Simulation summary

SrCa2WN4 [Pmn21] / TASK / conduction-band effective mass: 1.27 m_0
PbGe3SSe3 [Cm] / LMBJ / conduction-band effective mass: 0.27 m_0
C<sub>18</sub>H<sub>16</sub>N<sub>4</sub>O<sub>2</sub> [P-1], under an applied pressure of 2 GPa / DFT-LDA (remark: doubtful) / conduction-band effective mass: 6.14 m_0
TlFeCl<sub>6</sub> [R-3] / DFT (r2SCAN) (remark: doubtful) / conduction-band effective mass: 1.23 m_0
CdGe<sub>2</sub>Br<sub>6</sub> [C2/m] / r2SCAN+rVV10 / conduction-band effective mass: 0.50 m_0
KGaSiS<sub>4</sub> [I-4] / vdW-DF-cx / conduction-band effective mass: 1.62 m_0
Zr<sub>3</sub>TiO<sub>8</sub> [I-42m], +0.8% equibiaxial strain in (001) / DFT (r2SCAN) / conduction-band effective mass: 2.67 m_0
C11H7N [P21], +2.25% biaxial strain in the (001) plane / rVV10 / conduction-band effective mass: 3.22 m_0
cubic perovskite cesium lead bromide / TASK / conduction-band effective mass: 0.24 m_0
Fr<sub>4</sub>HgP<sub>2</sub> [R-3m] / DFT (r2SCAN) / conduction-band effective mass: 0.25 m_0
P<sub>4</sub>SO<sub>6</sub> [P2<sub>1</sub>/c], under an applied pressure of 2 GPa / rVV10 / conduction-band effective mass: 1.32 m_0
C<sub>14</sub>H<sub>14</sub>Cl<sub>2</sub>CdN<sub>2</sub>O [P-1] / r2SCAN+D4 (remark: doubtful) / conduction-band effective mass: 4.61 m_0
AgNaIn<sub>2</sub>S<sub>4</sub> [I-42m] / OFR2 / conduction-band effective mass: 0.19 m_0
W3Se2Te4 [P3m1], -1.6% uniaxial strain along [1-100] / SCAN / conduction-band effective mass: 0.41 m_0
C4H5N3O2 [P1], at 6 GPa / HSE06+D3 (remark: doubtful) / conduction-band effective mass: 2.15 m_0
C8H9NSe [P-1], +0.75% biaxial strain in the (001) plane / r2SCAN+D3(BJ) / conduction-band effective mass: 1.42 m_0